Computed values

Crystal, Space group, System, Functional, Remark, "Lowest-lying phonon scattering resonance frequency, phase-shift derived, sharp or broad [THz]"
ZnInGaO₄, "R3m, No. 160", "Sr_Ga defect, ordered model, q = -1", r2SCAN + T-matrix, "not checked against measurements; the defect's scattering is probably a little low; a charged defect's resonance can depend on the cell's size; the real, disordered material conducts heat much less well", 2.0
AlN, -, "As_N defect, net charge: +2, number of unpaired electrons: 2", r2SCAN + T-matrix, "not checked against measurements; the defect's scattering is probably a little low; a charged defect's resonance can depend on the cell's size; leaves out scattering by the defect's spin or reorientation; rough, as its electronic state depends on the k-points", 3.2
wurtzite BeO, "P6₃mc, No. 186", "Bᵢ defect, net charge +3 e", r2SCAN + T-matrix, not checked against measurements; the defect's scattering is probably a little low; a charged defect's resonance can depend on the cell's size, 4.7
zinc-blende BAs, -, "Ti_B defect, q = -1, 2 unpaired spins, Ti relaxed into an interstitial-vacancy-like geometry", r2SCAN + T-matrix, not checked against measurements; leaves out scattering by the defect's spin or reorientation, 3.3
α-Al₂O₃, -, "Na_Al defect, net charge -2 e", PBEsol (partly with r2SCAN force constants) + T-matrix, not checked against measurements; the defect's scattering is probably a little low; a charged defect's resonance can depend on the cell's size, 7.2
Si, -, "Co_Si defect, net charge +1 e", PBEsol (partly with r2SCAN force constants) + T-matrix, "not checked against measurements; from a small supercell, whose images affect the defect strongly; sensitive to a small gap between the defect's levels", 2.9
bixbyite In₂O₃, "Ia3̄, No. 206", "Se_O defect, charge state q = 0", r2SCAN + T-matrix, not checked against measurements, 2.1
4H-SiC, P63mc, "W on Si's site, 4H polytype, quasi-cubic (k) Si site, neutral, 2 unpaired electrons", r2SCAN + T-matrix, not checked against measurements; leaves out scattering by the defect's spin or reorientation, 2.8
zinc-blende Ge₀.₅Si₀.₅, -, "W_Ge defect, ordered supercell, q = 0, 2 unpaired spins", PBEsol (partly with r2SCAN force constants) + T-matrix, "not checked against measurements; leaves out scattering by the defect's spin or reorientation; from a small supercell, whose images affect the defect strongly; the real, disordered material conducts heat much less well", 1.9
c-BP, -, "Zr_B defect, defect charge +1, Zr relaxes away from the ideal site", r2SCAN + T-matrix, not checked against measurements, 4.1
corundum-type Ga₂O₃, -, "La_Ga defect, charge state 0, optimized geometry with off-center La", PBEsol (partly with r2SCAN force constants) + T-matrix, not checked against measurements; the change in the bonds probably reaches beyond the atoms calculated, 2.6
argutite (GeO₂), -, "N_O defect, charge state q = 0, spin S = 1/2", PBEsol (partly with r2SCAN force constants) + T-matrix, not checked against measurements; leaves out scattering by the defect's spin or reorientation, 10
GaN, -, "K_Ga defect, net charge -2 e", HSE06 (partly with r2SCAN force constants) + T-matrix, not checked against measurements; the defect's scattering is probably a little low; a charged defect's resonance can depend on the cell's size, 2.9
InP, -, "Cl_P defect, charge-neutral defect, Cl relaxed from the lattice site to an interstitial-like position next to a vacancy", PBEsol (partly with r2SCAN force constants) + T-matrix, "not checked against measurements; rough, as an atom is too loosely held to be harmonic", 1.0
ZnO, -, "As_O defect, net charge -1 e", r2SCAN + T-matrix, not checked against measurements; the defect's scattering is probably a little low; a charged defect's resonance can depend on the cell's size, 2.1
β-Si₃N₄, -, "Ta_Si defect, net charge +1 e", r2SCAN + T-matrix, not checked against measurements; the defect's scattering is probably a little low; a charged defect's resonance can depend on the cell's size; this method makes the pure crystal's conductivity far too high, 3.3
MgO, Fm-3m, "Bi on Mg's site, charge +3", PBEsol (partly with r2SCAN force constants) + T-matrix, not checked against measurements; the defect's scattering is probably a little low; a charged defect's resonance can depend on the cell's size, 3.7
zinc-blende AlP, "F4̄3m, No. 216", "Zr_Al defect, net charge +1 e", PBEsol (partly with r2SCAN force constants) + T-matrix, "not checked against measurements; the defect's scattering is probably a little low; a charged defect's resonance can depend on the cell's size; from a small supercell, whose images affect the defect strongly", 2.3